Q: What does AM05 give for Mg_{Al} in fluorite-type PtAl₂ (1 of 16 replaced)?
A: The D(E) averaged from about 0.4 eV below to about 0.4 eV above EF is 0.384 states/eV per atom.

Task: estimate the DFT (r2SCAN) result for an intermetallic TiRh₂(010) slab in Cmmm (film 11.8 angstroms in thickness).
Answer: surface formation energy 2.58 J/m²

When undoped In0.25Ga0.75Sb (alloy, F-43m) is measured, the band gap is 0.5 eV (polycrystal, 300 K, electrical and optical).
Task: estimate the PBEsol0 result for Al_{In} in ordered In₀.₂₅Ga₀.₇₅Sb in P3m1 (1 of 4 replaced).
Answer: calculated largest energy gap near the Fermi level 1.159 eV and calculated E_LUMO − E_HOMO 1.159 eV

Q: What does hybrid DFT (HSE06) give for Mn_{Mo} in intermetallic TaMo₂ in I4/mmm (1 of 18 replaced) (remark: doubtful)?
A: The energy of substitution is 2.21 eV.

Task: estimate the DFT-PBEsol result for the titanium nickel silicide Ti₂Ni₃Si₄ in P2₁/c.
Answer: D(E) averaged from about 0.4 eV below to about 0.4 eV above EF 0.469 states/eV per atom

Task: estimate the r2SCAN+rVV10 result for the cesium lead bismuth chloride CsPbBiCl₆ in P312.
Answer: formation enthalpy -1.54 eV per atom

Task: estimate the hybrid DFT (HSE06) result for the copper zinc chromium sulfide CuZnCr₄S₈ in F222.
Answer: D(E) averaged from about 0.4 eV below to about 0.4 eV above EF 0.225 states/eV per atom, spin polarization around the Fermi energy 68.93 % and maximum local spin moment 2.899 μ_B

Task: estimate the hybrid DFT (HSE06) result for S_{O} (3-fold site) in calcium platinum gold oxide CaPt₂AuO₆ in C2/m (1 of 18 replaced) (remark: doubtful: it includes the strain energy of another functional's geometry).
Answer: energy of substitution 1.23 eV

Q: What does DFT (r2SCAN) give for Er substituting for In (site 2 of 2) in In2Al4N5As in P3m1 (1 in 8) (remark: doubtful)?
A: The net spin magnetisation per cell is 2.898 μ_B and the maximum local spin moment is 2.869 μ_B.

Q: What does DFT (LDA) give for the (101̄0) surface of magnesium cadmium zinc sulfide MgCdZnS₃ in P6₃mc (film 3.4 angstroms in thickness)?
A: The EA is 3.47 eV.

Task: estimate the DFT-PBEsol result for Co2PdNi2 in R-3m.
Answer: formation enthalpy 0.07 eV per atom

Q: What does DFT (r2SCAN) give for TiTaAlN in P-6m2?
A: The D(E) averaged from about 0.4 eV below to about 0.4 eV above EF is 0.415 states/eV per atom.

Q: What does HISS give for Mo₄Al₄B₁₅C in Cm?
A: The D(E) averaged from about 0.4 eV below to about 0.4 eV above EF is 0.204 states/eV per atom.

Task: estimate the SCAN result for the (110) surface of BaSrCdPBi in Cmc21 (13.3 Å film) (remark: doubtful: it includes the strain energy of another functional's geometry).
Answer: surface formation energy 0.71 J/m²

Task: estimate the DFT (r2SCAN) result for V_{Ta}⁰ in titanium niobium tantalum carbide Ti₂NbTa₂C₅ in R3̄m (40 atoms per supercell).
Answer: D(E) averaged from about 0.4 eV below to about 0.4 eV above EF 0.255 states/eV per atom

Q: What does BEEF-vdW give for Mo_{Cr} in intermetallic CrRh₇ in Fm3̄m (1 of 4 replaced) (remark: doubtful)?
A: The net spin magnetisation per cell is 6.33 μ_B.

Task: estimate the EAM (force field) result for Ta3W2Mo2 in P-1.
Answer: lowest optical-branch frequency at the BZ center (negative for an imaginary mode) 86.98 cm-1

Task: estimate the hybrid DFT (HSE06) result for Pb_{Au} in gold copper indium telluride AuCuIn₂Te₄ in I4̄2m (1 of 5 replaced) (remark: doubtful: it includes the strain energy of another functional's geometry).
Answer: energy of substitution 0.74 eV

Q: What does SCAN+rVV10 give for Hf₂TaSe₄Te₂ in C2/m (remark: doubtful: it includes the strain energy of another functional's geometry)?
A: The formation enthalpy is -1.01 eV per atom.

Task: estimate the DFT (r2SCAN) result for an intermetallic RuIn₃(100) slab in P4₂/mnm (film 10.5 angstroms in thickness).
Answer: surface formation energy 1.53 J/m²

Task: estimate the DFT (r2SCAN) result for V_{B}⁰ in titanium tantalum boride Ti₂TaB₆ in P3̄1m (27-atom host supercell, chemical potentials taken from the elemental phases).
Answer: formation energy E_f 1.81 eV

Q: What does DFT (r2SCAN) give for the yttrium molybdenum nitride YMoN₃ in C2/c?
A: The cell parameter a is 10.93 Å, the b lattice parameter is 9.387 Å, the cell length c is 6.200 Å, the ρ_calc is 5.064 g/cm^3, the average nearest-neighbor distance is 1.915 Å and the interaxial angle β in the conventional cell is 110.7 degrees.

Task: estimate the vdW-DF2 result for a 2D slab of mercury platinum chloride HgPtCl₆ in C2/m (3L).
Answer: ionization potential 6.77 eV

Q: What does DFT (r2SCAN) give for a (110)-oriented film of intermetallic Fe₂PtAu (~8 Å thick, outermost Au replaced by Cu)?
A: The magnetic moment per atom is 1.66 μ_B/atom.

Task: estimate the r2SCAN+SOC result for V_{Ru}⁰ in intermetallic MgSc₂Ru₄Al in P4/mmm (32 atoms per supercell).
Answer: D(E) averaged from about 0.4 eV below to about 0.4 eV above EF 0.929 states/eV per atom

Task: estimate the DFT (LDA) result for the (010) surface of magnesium mercury zinc telluride MgHgZnTe₃ in Cm (film 8.9 angstroms in thickness) (remark: doubtful: it includes the strain energy of another functional's geometry).
Answer: surface formation energy 0.34 J/m²

Q: What does DFT (LDA) give for Cu_{Mo} in Cr3Si-type Mo₃Si (1 of 24 replaced) (remark: doubtful: it includes the strain energy of another functional's geometry)?
A: The energy of substitution is 1.90 eV.

Q: What does hybrid DFT (HSE06) give for the (001) surface of In2Al in C2/c (6.7 Å film)?
A: The calculated energy gap is 0.00 eV.

Task: estimate the DFT-PBEsol result for a neutral Au vacancy in Na3AuIn2 in Fd-3m (24-atom cell).
Answer: D(E) averaged from about 0.4 eV below to about 0.4 eV above EF 0.359 states/eV per atom

Task: estimate the DFT-PBEsol result for ordered KIrTe₀.₅Se₁.₅ in Cm.
Answer: formation enthalpy -0.56 eV per atom

Q: What does DFT-PBEsol give for Rh_{W} in strontium tungsten oxide SrWO₄ in C2/c (1 of 4 replaced) (remark: doubtful: it relaxed to a cell whose proportions differ from the given one's by over 8%)?
A: The net spin magnetisation per cell is 1 μ_B and the maximum local spin moment is 0.359 μ_B.

Q: What does HSE03 give for Mo_{V}⁰ in vanadium molybdenum germanide VMo₄Ge₃ in C2/c (32 atoms per supercell)?
A: The D(E) averaged from about 0.4 eV below to about 0.4 eV above EF is 0.481 states/eV per atom.